First-principles data

According to WC, Ga$_2$NP (#156) (+2.4% uniaxial strain along [0001], other dimensions held) has a density of states within about 0.2 eV of the Fermi energy of 0.095 states/eV per atom. According to PBE, Co3N (P6322) has a density of states within about 0.2 eV of the Fermi energy of 1.213 states/eV per atom, a spin polarization ratio near the Fermi energy of -52.89 % and a largest single-site spin moment (m$_{max}$) of 1.012 μ_B. According to TPSS, Au4Zn (R-3m) (+2.4% biaxial strain in the (0001) plane) (remark: doubtful) has a density of states within about 0.2 eV of the Fermi energy of 0.328 states/eV per atom. According to PBE, Sr$_2$TiNbO$_6$ (#123) (-3% biaxial strain in the (001) plane) has a density of states within about 0.2 eV of the Fermi energy of 0.193 states/eV per atom, a ΔE vs. the undeformed cell of 30.37 meV atom⁻¹ and an average in-plane stress (tensile positive) of -13.14 GPa. According to PBEsol, YSb (#194) has a density of states within about 0.2 eV of the Fermi energy of 0.207 states/eV per atom, a Fermi velocity averaged over the Fermi surface of 5.218 10⁵ m/s, a Hill shear modulus of 36.72 GPa, a Young's modulus E in the Hill approximation of 92.38 GPa, a ΔE relative to the B1 phase of 82.18 meV atom⁻¹ and a Poisson's ratio (Voigt–Reuss–Hill average) of 0.258. According to r2SCAN, TaNiAl2 (I4/mmm) has a density of states within about 0.2 eV of the Fermi energy of 0.781 states/eV per atom and a Fermi velocity averaged over the Fermi surface of 2.792 10⁵ m/s. At the r2SCAN+D3(BJ) level, ordered In$_{0.5}$Ga$_{0.5}$Bi (#115) (remark: doubtful) shows a density of states within about 0.2 eV of the Fermi energy of 0.062 states/eV per atom. According to r2SCAN, Cu5NiSn2 (Pmm2) (+1.6% uniaxial strain along [010], other dimensions held) has a density of states within about 0.2 eV of the Fermi energy of 0.348 states/eV per atom.